Computed values

Task: estimate the DFT-PBEsol result for the delta-hafnium(III) nitride(0 0 1) surface (d_slab = 6.8 Å).
Answer: work function 2.29 eV
Experiment gives HfN (Fm-3m) a work function of 3.7 eV.

Task: estimate the DFT (LDA) result for a two-dimensional (2D) nanosheet of zirconium(IV) telluride (P-3m1) (thickness 1 layer).
Answer: work function 5.13 eV

Task: estimate the DFT (LDA) result for the titanium monoboride(0 0 1) surface (Pnma) (d_slab = 6.7 Å).
Answer: work function 3.89 eV

Q: What does DFT (LDA) give for the TiNbO4(1 0 0) surface (Cmmm) (d_slab = 6.6 Å)?
A: The work function is 5.22 eV.